{"compound": "Ge-I", "system": "Co in an interstitial position (Co_i), at the measured lattice, charge +1, spin 1, about Td symmetry, nucleus: Ge with 4 Ge at 2.44 to 2.45 Å, 4.98 Å from the atom with the most spin, mean of 4 alike", "method": "HSE06 hybrid DFT", "remark": "the isotropic part lacks core polarization", "principal HFCC A(⁷³Ge), smallest in magnitude [MHz]": 1.15, "⁷³Ge hyperfine principal value A2 (ordered by magnitude) [MHz]": 1.15, "largest-magnitude principal value of the ⁷³Ge hyperfine tensor [MHz]": 1.23}
{"compound": "tetragonal GeO2", "system": "Y-on-Ge substitution (YGe), charge +1, spin 1, about C2v symmetry, nucleus: Ge with 6 O at 1.79 to 1.94 Å, 1.94 Å from the atom with the most spin, mean of 2 alike", "method": "HSE06 hybrid DFT", "remark": "the isotropic part lacks core polarization", "principal HFCC A(⁷³Ge), smallest in magnitude [MHz]": 3.54, "⁷³Ge hyperfine principal value A2 (ordered by magnitude) [MHz]": 3.76, "largest-magnitude principal value of the ⁷³Ge hyperfine tensor [MHz]": 4.00}